[r²SCAN] α-quartz silicon dioxide [P3_221, trigonal], N at an interstitial site (N_i), N↑ − N↓ equivalent to 1 μB at q = -2 and 0 μB at q = -3, higher-lying local minimum at q = -3 (remark: one charge is never the lowest (negative U); an unsure charge correction; one vibration describes it poorly; such values missed their lab check): mean number of phonons emitted (Huang–Rhys factor) on relaxing in charge state -2 from the charge -3 geometry = 87, 1D effective phonon energy ħΩ, charge -2, -2/-3 CCD = 21 meV, mean number of phonons emitted (Huang–Rhys factor) on relaxing in charge state -3 from the charge -2 geometry = 61, 1D effective phonon energy ħΩ, charge -3, -2/-3 CCD = 29 meV, emission linewidth at 0 K for hole capture by the -3 charge state = 0.53 eV